DFT results

WV<sub>3</sub> (Fm-3m, no. 225), neutral missing vanadium atom (next to 4 V and 4 W), 32-atom supercell, W-rich conditions
functional: r2SCAN+SOC
remark: doubtful: it includes the strain energy of another functional's geometry
formation energy: 3.11 eV

InZrSb<sub>2</sub> (Amm2, no. 38), neutral antisite In on the Zr sublattice, 24-atom cell, μ<sub>i</sub> = μ<sub>i</sub>(pure element)
functional: BLYP
remark: doubtful: it includes the strain energy of another functional's geometry
formation energy: 2.44 eV

BiSnRb (P6<sub>3</sub>mc, no. 186), neutral missing Rb atom, 24-atom cell, μ<sub>i</sub> = μ<sub>i</sub>(pure element)
functional: hybrid DFT (HSE06)
remark: doubtful: it includes the strain energy of another functional's geometry
formation energy: 1.61 eV

Zn<sub>6</sub>Hg<sub>2</sub>S<sub>5</sub>Se<sub>3</sub> (R3m, no. 160), neutral missing S atom (site 2 of 5), 48-atom cell, μ<sub>i</sub> = μ<sub>i</sub>(pure element)
functional: PET-OMAD-S+D3(BJ) (machine-learned potential)
formation energy: 2.41 eV

ZnIrSrO<sub>5</sub> (C2/c, no. 15), neutral missing Zn atom, 32-atom cell, μ<sub>i</sub> = μ<sub>i</sub>(pure element)
functional: hybrid DFT (HSE06)
remark: doubtful: it includes the strain energy of another functional's geometry
formation energy: 5.29 eV

Al<sub>3</sub>Ga<sub>3</sub>As<sub>5</sub>Sb (Pm, no. 6), neutral missing Al atom (site 2 of 3), 24-atom cell, μ<sub>i</sub> = μ<sub>i</sub>(pure element)
functional: r2SCAN+rVV10
remark: doubtful
formation energy: 2.76 eV

ZrTiHf<sub>2</sub>O<sub>8</sub> (I-4, no. 82), neutral antisite Hf on the Zr sublattice, 48-atom cell, μ<sub>i</sub> = μ<sub>i</sub>(pure element)
functional: DFT (r2SCAN)
remark: doubtful
formation energy: -0.11 eV

VKS<sub>2</sub>O<sub>8</sub> (R-3, no. 148), neutral vanadium interstitial, 36-atom cell, μ<sub>i</sub> = μ<sub>i</sub>(pure element)
functional: SOGGA
remark: doubtful: it includes the strain energy of another functional's geometry
formation energy: 2.45 eV

Sr2AuZn3 (Fmmm), neutral Sr interstitial, 36-atom cell, from the pure elements
functional: DFT (r2SCAN)
formation energy: 2.51 eV

Cd<sub>2</sub>MgS<sub>3</sub> (Cm, no. 8), neutral missing Cd atom (site 4 of 4), 36-atom cell, μ<sub>i</sub> = μ<sub>i</sub>(pure element)
functional: AM05
remark: doubtful: it includes the strain energy of another functional's geometry
formation energy: 4.30 eV

NbCo4Ni (F-43m), neutral Ni-on-Co antisite, 24-atom cell, from the pure elements
functional: DFT (PBEsol)
formation energy: -0.14 eV

Zn<sub>3</sub>Cd<sub>4</sub>S<sub>5</sub>Te<sub>2</sub> (R3m, no. 160), neutral antisite Te on the Zn sublattice (site 2 of 3), 42-atom cell, μ<sub>i</sub> = μ<sub>i</sub>(pure element)
functional: DFT (r2SCAN)
formation energy: 2.82 eV